First-principles data

non-crystalline GaF₃, reaction Ga* + 3 F* + 2 PMe3(g) → Ga vacancy + GaF3(PMe3)2(g) at a top Ga atom (originally bonded to 5 F), 1.39 nm² cell by r²SCAN+rVV10 (remark: not checked against measurements; one site of one small amorphous model) → overall reaction energy per atom removed 0.46 eV
CuAl₂ (I4/mcm, No. 140), randomly distributed substitutional Zr on Al sites, 6.2 per 100 lattice sites, or 9% of the Al sites by r²SCAN on PBEsol geometries (remark: many defects may have changed form on relaxing; not fully relaxed) → rough share of the projected density of states at the Fermi level (on Cu) 45 %, rough share of the projected density of states at the Fermi level (on Al) 30 %, rough share of the projected density of states at the Fermi level (on Zr) 25 %
amorphous indium gallium zinc oxide with an atomic ratio of In:Ga:Zn = 1:3:6, Ga atom (bonded to 4 O; 3.79 Å from the defect) at interstitial H (charge -1; as H on metal; nearest metals Zn at 1.6 Å, Zn at 1.7 Å, Zn at 2.9 Å, Zn at 3.1 Å and Zn at 3.2 Å) by LAK on r²SCAN geometries (remark: such values missed their lab check; a learned potential made the glass; usually not the lowest form at this charge; includes a lasting rearrangement of the glass) → quadrupole coupling C_Q of ⁷¹Ga 18.2 MHz
amorphous indium-zinc oxide (1:1 In:Zn), O atom (bonded to 2 In and 2 Zn; 3.97 Å from the defect) at an O vacancy holding one H (charge +1; as H on metal; the missing O was bonded to 3 In and 1 Zn; nearest metals Zn at 1.8 Å, In at 2.2 Å, In at 2.3 Å, In at 2.8 Å and In at 2.9 Å) by LAK on r²SCAN geometries (remark: such values missed their lab check; a learned potential made the glass) → quadrupole coupling C_Q of ¹⁷O 2.59 MHz
bare Mo(110), band of the antisymmetric C-H stretch of CH3 bonded to C (one mode per cell) at the reacting site before the step Et* + H* → C2H6 (earlier: C2H6 dissociates at a bond to H), 1.1 nm² cell by DFT (PBEsol) (remark: such values missed their lab check in r2SCAN+rVV10) → harmonic wavenumber 3054 cm-1
Si vacancy with added 2 H near the interface of pseudomorphic Si0.5Ge0.5 on Si(001), 3.4 Å into the Si from interface 1 by HISS (remark: one site in one model; the defect moves or rebonds away from this site; not checked against measurements) → binding energy (positive if bound) relative to 2 free H atoms (charge -1 before and after) 6.36 eV, binding energy (positive if bound) relative to 2 free H atoms (Fermi level at mid-gap of Si0.5Ge0.5) 6.41 eV
2H-WSe2 (P63/mmc), O on Se's site next to a vacancy of W, 2H polytype, at the measured lattice, charge -3, Cs symmetry by HSE06 hybrid DFT → mean distance from O to 2 W neighbours (for the defect's O) 1.939 Å
amorphous indium-zinc oxide (2:1 In:Zn), Zn atom (neighbours O at 1.94, 1.95 and 1.99 Å; H at 1.80 Å; nearest metal Zn at 2.92 Å; 1.8 Å from the defect) at an O vacancy holding one H (charge -1; as H on metal; the missing O was bonded to 2 In and 2 Zn; nearest metals Zn at 1.8 Å, In at 1.8 Å, Zn at 2.3 Å, In at 2.3 Å and Zn at 3.3 Å) by r²SCAN ΔSCF (remark: not checked against measurements; a learned potential made the glass; the structure isn't a minimum in HSE06; it may ionize in a larger cell; metals trap two of the electrons, and in HSE06 such forms are almost never as stable as charge +1; without the cell's charged background, about 0.2 eV higher per unit of positive charge) → core-level Zn 2p binding-energy shift (relative to its element's mean in the defect-free film) 0.12 eV
ZrB₂ (P6/mmm, No. 191), Snᵢ diffusion by r2SCAN meta-GGA (remark: not checked against measurements; may not be converged with the cell's size; a lower path may be missing) → solution energy at the highest saddle (against bulk Sn) 15.59 eV
zircon (ZrSiO₄), vacant O site next to a vacant Zr site, charge 0, atom: O with 1 O at 1.49 Å and 1 Si at 1.70 Å, 1.9 Å from the defect by r²SCAN ΔSCF (remark: such values missed their lab check; less sure, as charge may have moved towards the hole) → core-level O 1s binding-energy shift (relative to the perfect crystal) 1.90 eV, final-state (screening) part of the O 1s shift (relative to the perfect crystal) -0.11 eV
ordered Hf₀.₅Zr₀.₅O₂ (P-1, No. 2), Al at an interstitial site, an ordered alloy, in the growth that favours it most, with chemical potentials relative to the elements of -0.49 eV for Al by r²SCAN with HSE06 band edges (remark: a lower state may be missing; not checked against measurements) → formation energy with Fermi level at valence band top (charge 0) 4.88 eV, formation energy with Fermi level at valence band top (charge -1) 9.94 eV
Si–N bond cleavage in the silicon oxynitride cluster model Si(OSiH₃)(NH₂)₂-NHSiH₃ by H₃PO₄ together with H₃O⁺ in aqueous solution, 3 further explicit waters, etchant at 1 mol/L, its parts already together, associative path by ωB97M-V/SMD//B3LYP-D4 (remark: this method missed its lab check; probably overstates the barrier, as another protonated group would leave first; ωB97M-V's Si-N barriers are far below those from measured etch rates) → Gibbs energy barrier at 25 °C (largest rise from the reactants or any minimum reached first) 37.1 kJ/mol, log10 of the Eyring rate per bond in s⁻¹ (25 °C, 1 mol/L of preassociated etchant) 6.3